compound & symmetry & functional & free path beyond which half of the heat is carried at 300 K by the Boltzmann equation in r2SCAN+U [nm] & share of the heat-carrying phonons' scattering that is by four-phonon collisions at 300 K by the Boltzmann equation in r2SCAN+U [%] \\
\hline
FeMg2SbO6 & R3, no. 146 & r²SCAN+U & 69.4 & 3.0 \\